{"compound": "EuAl3B4O12", "space_group": "R32, No. 155", "system": "substitutional N impurity at the O site (site 2 of 3), 1 out of 24", "method": "DFT (PBEsol)", "substitution energy [eV]": 5.11}